Computed values

| formula | theory | remark | log10 of an upper bound on the high-pressure rate constant in s⁻¹ (200 °C) | log10 of an upper bound on the high-pressure rate constant in s⁻¹ (300 °C) | log10 of an upper bound on the high-pressure rate constant in s⁻¹ (400 °C) |
|---|---|---|---|---|---|
| gas-phase reaction Ti(NCO)4 → Ti(NCO)3 + NCO | a collision-limit estimate on PBE0-D3(BJ) | not checked against measurements | -24.5 | -16.8 | -11.4 |
| gas-phase reaction Nb(iPr)Cl4 → NbCl4 + iPr | a collision-limit estimate on r²SCAN-D4//PBE0-D3(BJ) | not checked against measurements | 4.9 | 7.4 | 9.2 |